Computed values

Compound & System & Theory & Remark & Result \\
\hline
anatase TiO2(001) hydroxylated to 4.7 terminal OH groups/nm² & surface Ti atom (bonded to 6 O; 1.4 Å below the adsorbate-free surface's top heavy atom) beside intact adsorbed HfI4, surface coverage 0.78 nm⁻² & PBEsol ΔSCF on r²SCAN+rVV10 geometries & its lab check passed, but had no case like this; the real surface's full reconstruction is left out; less sure, as electrons probably drifted into a level that the hole pulls down; less sure for a transition metal in a compound & EB(Ti 2p3/2) − EB(substrate Ti 2p3/2) -0.52 eV \\
bare TiN(100) & surface Ti atom (bonded to 5 N, and to Si of the adsorbate; level with the adsorbate-free surface's top heavy atom) beside intact adsorbed SiH3, coverage 0.86 per nm² & r²SCAN ΔSCF on r²SCAN+rVV10 geometries & its lab check passed, but had no case like this & EB(Ti 2p3/2) − EB(substrate Ti 2p3/2) 0.13 eV; initial-state part of BE(Ti 2p3/2) − BE(substrate Ti 2p3/2) 0.13 eV; relaxation contribution to the Ti 2p3/2 chemical shift with respect to the substrate peak 0.00 eV \\